Computed values

Formula; Space group; System; Method; Result
tetragonal TiTaVO₆ (titanium tantalum vanadium oxide); #102; -; r²SCAN+U; incompressibility 233 GPa
tetragonal Cu2 S1 Se1; #122; (101) facet; DFT (PBEsol); surface formation energy 0.47 J/m²
orthorhombic Al4 C4 Si1; #58; -; r2SCAN meta-GGA; E_compound − E_competing phases 34 meV/atom
orthorhombic Pb₃Ti₂W₂O₁₃ (lead titanium tungsten oxide); #42; -; G₀W₀@r²SCAN; calculated QP gap at the G0W0 level 2.06 eV
triclinic Mg₃Sn₅O₁₃ (magnesium tin oxide); #2; -; BEEF-vdW; atomic volume 12.3 A^3/atom
2H-YCuO₂; -; -; r2SCAN meta-GGA; "D_calc 5.00 g cm⁻³; E_compound − E_competing phases 20 meV/atom; cohesion energy 6.01 eV per atom"
tetragonal MgZn₄O₅ (magnesium zinc oxide); #119; -; the study of doping limits (r²SCAN, against HSE06's band edges); "p-type doping limit above the VBM 0.15 eV; n-type doping limit below the conduction band minimum -1.73 eV"
Na2Bi2Ti3O10; Pc; -; r²SCAN+rVV10; E_form -2.59 eV per atom